According to r²SCAN-D4/SMD//B3LYP-D4, the wet-etch step in which HF2⁻(aq) breaks the Si-Si bond of SiH2(OH)-Si(GeH3)3 (cluster model of SiGe) (with 3 extra explicit water molecules and 1 M etchant, via an associative route) (remark: this method missed its lab check) has a ΔG_RC relative to isolated reactants (T = 25 °C) of 17.9 kJ mol⁻¹, a Gibbs free energy of the first transition state (Si-F bond formation) relative to the separated reactants at 25 °C of 54.7 kJ mol⁻¹, a Gibbs energy change from the separated reactants to the first intermediate (adduct) at 25 °C of 32.6 kJ mol⁻¹, a Gibbs energy change from the separated reactants to transition state 2 (Si–Si bond scission) at 25 °C of 38.1 kJ mol⁻¹, a relative Gibbs energy ΔG of INT2 (bond cleaved, incoming group bound to the central atom, 25 °C, separated reactants as zero) of 25.0 kJ mol⁻¹ and a relative Gibbs energy of the third transition state (hydrogen transfer, 25 °C, separated reactants = 0) of 21.2 kJ mol⁻¹.

At the ωB97M-V/SMD//B3LYP-D4 level, the aqueous cleavage of the In-N bond of InCl2(H2O)-NH2 (a cluster model of InN) by water (3 further explicit waters, in pure water, hydrolysis) (remark: this method missed its lab check; includes the metal's uptake of water; the metal may hold too few waters) shows a ΔG_RC relative to isolated reactants (T = 25 °C) of -11.1 kJ mol⁻¹, a Gibbs energy of activation Δ‡G from separated reactants (indium–nitrogen bond cleavage, T = 25 °C) of 41.8 kJ mol⁻¹ and a G(product complex) − G(separated reactants) at 25 °C of 10.8 kJ mol⁻¹.

According to LC-ωPBE-D3(BJ)/SMD//B3LYP-D4, the aqueous-phase H2O2 oxidation of the Si-Si bond in Si(OH)2-Si on a silicon (100) surface modeled by an edge of a ten-atom silicon cage with H termination (1 M etchant, +3 explicit H2O, multi-step oxidation) (remark: this method missed its lab check) has a ΔG_RC relative to isolated reactants (T = 25 °C) of 23.4 kJ mol⁻¹, a free energy ΔG of the reaction intermediate referenced to infinitely separated reactants (adduct, 25 °C) of 79.2 kJ mol⁻¹, a Gibbs free energy change from the free reactants to the second transition state (Si–O bond forms as the Si–Si and O–O bonds break, with 2 hydrogen transfers) at 25 °C of 98.5 kJ mol⁻¹ and a G(product complex) − G(separated reactants) at 25 °C of -489.2 kJ mol⁻¹.

According to PBE0-D3(BJ)/SMD//B3LYP-D4, Ge-Ge bond oxidation by aqueous peracetic acid (Ge cluster model GeF3-GeH3) (1 M etchant, +3 explicit H2O, multi-step oxidation) (remark: this method missed its lab check) has a ΔG_RC relative to isolated reactants (T = 25 °C) of 30.2 kJ mol⁻¹, a ΔG(TS1) vs. separated reactants (Ge-O forms, Ge-Ge breaks, H transfer, 25 °C) of 35.3 kJ mol⁻¹, a Gibbs energy of the first intermediate relative to the separated reactants (with the bond broken and nothing in its place, 25 °C) of 23.7 kJ/mol, a G(INT2) − G(separated reactants) at 25 °C (bond cleaved, no new bond in its place) of 23.5 kJ mol⁻¹, a Gibbs energy of the third intermediate relative to the separated reactants (with the bond broken and nothing in its place, 25 °C) of 23.9 kJ/mol and a Gibbs energy of the fourth transition state relative to the separated reactants (Ge-O forms, Ge-O breaks, O-O breaks and H transfer, 25 °C) of 77.6 kJ/mol.

At the PBE0-D3(BJ)/SMD//B3LYP-D4 level, aqueous-phase silicon–oxygen bond cleavage by HF2⁻ in hydrogen silsesquioxane modeled as the SiH3–OSiH3 cluster (with 3 extra explicit water molecules and 1 M etchant, via an associative route) (remark: this method missed its lab check) shows a ΔG_RC relative to isolated reactants (T = 25 °C) of 34.0 kJ mol⁻¹, a ΔG‡(TS1) relative to separated reactants (Si–F formation + 2 H transfers, 25 °C) of 64.8 kJ mol⁻¹, a free energy ΔG of the reaction intermediate referenced to infinitely separated reactants (adduct, 25 °C) of 34.0 kJ mol⁻¹, a free energy at 25 °C of the transition state TS2 for Si–O cleavage with 2-fold H transfer relative to the reactants at infinite separation of 42.2 kJ mol⁻¹ and a G(product complex) − G(separated reactants) at 25 °C of 12.3 kJ mol⁻¹.

At the PBE0-D3(BJ)/SMD//B3LYP-D4 level, water attack on cluster-modeled SiCN (Si(CH3)3-NHSiH3) with Si-N bond rupture in aqueous solution (direct pathway with no adduct intermediate, in pure water, 3 extra water molecules treated explicitly) (remark: this method missed its lab check) shows a ΔG_RC relative to isolated reactants (T = 25 °C) of 15.8 kJ mol⁻¹, a free-energy barrier from the separated reactants for Si–O bond formation and Si–N bond cleavage with hydrogen transfer at 25 °C of 121.7 kJ mol⁻¹ and a G(product complex) − G(separated reactants) at 25 °C of -14.2 kJ mol⁻¹.

At the PBE0-D3(BJ)/SMD//B3LYP-D4 level, the wet-etch step in which aqueous F⁻ breaks the Si-Ge bond of the SiGe cluster model SiH2(OH)-Ge(GeH3)3 (with 3 extra explicit water molecules and 1 M etchant, via an associative route) (remark: this method missed its lab check) shows a ΔG_RC relative to isolated reactants (T = 25 °C) of 19.7 kJ mol⁻¹, a Gibbs free energy of the first transition state (Si-F bond formation) relative to the separated reactants at 25 °C of 52.6 kJ mol⁻¹, a Gibbs energy change from the separated reactants to the first intermediate (adduct) at 25 °C of 26.8 kJ mol⁻¹, a Gibbs free energy of TS2 (Si–Ge bond cleavage) relative to the separated reactants at 25 °C of 26.4 kJ mol⁻¹, a relative Gibbs energy ΔG of INT2 (bond cleaved, incoming group bound to the central atom, 25 °C, separated reactants as zero) of 11.4 kJ mol⁻¹ and a relative Gibbs energy of the third transition state (hydrogen transfer, 25 °C, separated reactants = 0) of 25.5 kJ mol⁻¹.

According to PBE0-D3(BJ)/SMD//B3LYP-D4, the wet-etch step in which aqueous F⁻ breaks the Si-N bond of the SiCN cluster model Si(OH)3-N(CH3)2 (with 3 extra explicit water molecules and 1 M etchant, via an associative route) (remark: this method missed its lab check) has a ΔG_RC relative to isolated reactants (T = 25 °C) of 15.4 kJ mol⁻¹, a Gibbs free energy of the first transition state (Si-F bond formation) relative to the separated reactants at 25 °C of 54.4 kJ mol⁻¹, a free energy ΔG of the reaction intermediate referenced to infinitely separated reactants (adduct, 25 °C) of 8.4 kJ mol⁻¹, a Gibbs free energy of TS2 (Si–N bond cleavage) relative to the separated reactants at 25 °C of 10.8 kJ mol⁻¹ and a G(product complex) − G(separated reactants) at 25 °C of -20.9 kJ mol⁻¹.

According to ωB97M-V/SMD//B3LYP-D4, the aqueous cleavage of the Si-H bond of Si(OSiH3)(SiH3)(OH)-H (a cluster model of silicon with oxygen) by water (3 additional explicit water molecules, pure water, associative mechanism) (remark: this method missed its lab check) has a ΔG_RC relative to isolated reactants (T = 25 °C) of 15.5 kJ mol⁻¹, a ΔG‡(TS1) relative to separated reactants (Si–O formation + 2 H transfers, 25 °C) of 84.5 kJ mol⁻¹, a free energy ΔG of the reaction intermediate referenced to infinitely separated reactants (adduct, 25 °C) of 81.4 kJ mol⁻¹, a Gibbs free energy of TS2 (Si–H bond cleavage with H transfer) relative to the separated reactants at 25 °C of 93.6 kJ mol⁻¹ and a G(product complex) − G(separated reactants) at 25 °C of -74.3 kJ mol⁻¹.

According to LC-ωPBE-D3(BJ)/SMD//B3LYP-D4, H3PO4-mediated water attack that cleaves the Si–O bond of Si(CH3)(OH)2-OSiH3 (a molecular model of a low-κ organosilicate) in aqueous solution (with 3 extra explicit water molecules and 1 M etchant, via an associative route) (remark: this method missed its lab check) has a ΔG_RC relative to isolated reactants (T = 25 °C) of 16.3 kJ mol⁻¹, a Gibbs free energy of the first transition state (Si-O bond formation) relative to the separated reactants at 25 °C of 81.4 kJ mol⁻¹, a free energy ΔG of the reaction intermediate referenced to infinitely separated reactants (adduct, 25 °C) of 77.8 kJ mol⁻¹, a free energy at 25 °C of the transition state TS2 for Si–O cleavage with 2-fold H transfer relative to the reactants at infinite separation of 91.1 kJ mol⁻¹ and a G(product complex) − G(separated reactants) at 25 °C of 39.9 kJ mol⁻¹.

At the ωB97M-V/SMD//B3LYP-D4 level, the aqueous cleavage of the Si-O bond of Si(OSiH3)2(OH)-OSiH3 (a cluster model of SiO2) by water (helped by H3PO4) (3 further explicit waters, etchant at 1 mol/L, associative path) (remark: this method missed its lab check) shows a ΔG_RC relative to isolated reactants (T = 25 °C) of 36.0 kJ mol⁻¹, a Gibbs free energy of the first transition state (Si-O bond formation) relative to the separated reactants at 25 °C of 58.1 kJ mol⁻¹, a free energy ΔG of the reaction intermediate referenced to infinitely separated reactants (adduct, 25 °C) of 58.0 kJ mol⁻¹, a free energy at 25 °C of the transition state TS2 for Si–O cleavage with 2-fold H transfer relative to the reactants at infinite separation of 71.8 kJ mol⁻¹ and a G(product complex) − G(separated reactants) at 25 °C of 27.5 kJ mol⁻¹.

According to PBE0-D3(BJ)/SMD//B3LYP-D4, the aqueous cleavage of the Ge-Ge bond of Ge(GeH3)2(OH)-GeH3 (a cluster model of germanium) by F⁻ (3 further explicit waters, etchant at 1 mol/L, direct path with no adduct) (remark: this method missed its lab check) has a ΔG_RC relative to isolated reactants (T = 25 °C) of 24.5 kJ mol⁻¹, a ΔG(INT) relative to isolated reactants (bond cleaved, new group on central atom, T = 25 °C) of 116.1 kJ mol⁻¹, a Gibbs free energy change from the isolated reactants to the second transition state (hydrogen transfer) at 25 °C of 129.1 kJ mol⁻¹ and a G(product complex) − G(separated reactants) at 25 °C of 67.7 kJ mol⁻¹.

At the LC-ωPBE-D3(BJ)/SMD//B3LYP-D4 level, the breaking of the boron–oxygen bond of B(OH)2–OSi(OH)3, a molecular model of borosilicate glass, by HF together with the H3O⁺ ion in water (extra explicit H2O: 3, etchant: 1 mol/L, preassociated, mechanism: associative) (remark: this method missed its lab check) shows a ΔG_RC relative to isolated reactants (T = 25 °C) of 27.2 kJ mol⁻¹, a ΔG_TS1 referenced to the separate reactants (B–F bond making and H transfer, T = 25 °C) of 49.6 kJ mol⁻¹, a Gibbs energy change from the separated reactants to the first intermediate (adduct) at 25 °C of 17.5 kJ mol⁻¹, a relative Gibbs energy of the adduct INT2 (25 °C, separated reactants as zero) of 6.3 kJ mol⁻¹, a ΔG‡(TS3) relative to separated reactants (B–O scission + 2 H transfers, 25 °C) of 51.6 kJ mol⁻¹ and a G(product complex) − G(separated reactants) at 25 °C of 31.5 kJ mol⁻¹.

At the LC-ωPBE-D3(BJ)/SMD//B3LYP-D4 level, the aqueous cleavage of the Si-O bond of Si(CH(CH3)2)(OH)2-OSiH3 (a cluster model of a low-k film or a silane's monolayer) by OH⁻ (with 3 extra explicit water molecules and 1 M etchant, via an associative route) (remark: this method missed its lab check) shows a ΔG_RC relative to isolated reactants (T = 25 °C) of -5.7 kJ mol⁻¹, a Gibbs free energy of the first transition state (Si-O bond formation) relative to the separated reactants at 25 °C of 55.8 kJ mol⁻¹, a free energy ΔG of the reaction intermediate referenced to infinitely separated reactants (adduct, 25 °C) of 41.8 kJ mol⁻¹, a Gibbs free energy of TS2 (Si–O bond cleavage) relative to the separated reactants at 25 °C of 51.5 kJ mol⁻¹ and a G(product complex) − G(separated reactants) at 25 °C of 0.8 kJ mol⁻¹.

According to r²SCAN-D4/SMD//B3LYP-D4, the aqueous cleavage of the Si-H bond of Si-H on the dimer of a nine-atom cage cut from Si(100) and capped with H (a cluster model of silicon) by HF2⁻ (with 3 extra explicit water molecules and 1 M etchant, via an associative route) (remark: this method missed its lab check) has a ΔG_RC relative to isolated reactants (T = 25 °C) of 29.2 kJ mol⁻¹, a Gibbs free energy of the first transition state (Si-F bond formation) relative to the separated reactants at 25 °C of 85.0 kJ mol⁻¹, a free energy ΔG of the reaction intermediate referenced to infinitely separated reactants (adduct, 25 °C) of 63.0 kJ mol⁻¹, a Gibbs free energy of TS2 (Si–H bond cleavage with H transfer) relative to the separated reactants at 25 °C of 96.3 kJ mol⁻¹ and a G(product complex) − G(separated reactants) at 25 °C of -21.7 kJ mol⁻¹.

According to LC-ωPBE-D3(BJ)/SMD//B3LYP-D4, Si-H bond oxidation by H2O2 in aqueous solution (Si cluster model Si(SiH3)F2-H) (1 M etchant, +3 explicit H2O, multi-step oxidation) (remark: this method missed its lab check) has a ΔG_RC relative to isolated reactants (T = 25 °C) of 27.8 kJ mol⁻¹, a ΔG_TS1 referenced to the separate reactants (Si–O bond making and H transfer, T = 25 °C) of 33.1 kJ mol⁻¹, a free energy ΔG of the reaction intermediate referenced to infinitely separated reactants (adduct, 25 °C) of 31.9 kJ mol⁻¹, a G_rel of TS2 (H–O formation + Si–H scission + O–O scission + H transfer, 25 °C, zero at isolated reactants) of 116.1 kJ mol⁻¹ and a G(product complex) − G(separated reactants) at 25 °C of -440.5 kJ mol⁻¹.